First-principles data

compound, symmetry, theory, result
CuLaPd4Zn2, R-3m, r2SCAN, interband part of Im ε(ω) at a photon energy of 0.5 eV 91; interband part of Im ε(ω) at a photon energy of 0.75 eV 72; interband part of Im ε(ω) at a photon energy of 1 eV 42; interband part of Im ε(ω) at a photon energy of 1.25 eV 24; interband part of Im ε(ω) at a photon energy of 1.5 eV 23; interband part of Im ε(ω) at a photon energy of 2 eV 14
NiSnTe4, P2/m, r²SCAN+rVV10, interband part of Im ε(ω) at a photon energy of 3 eV 9.1; interband part of Im ε(ω) at a photon energy of 5 eV 7.7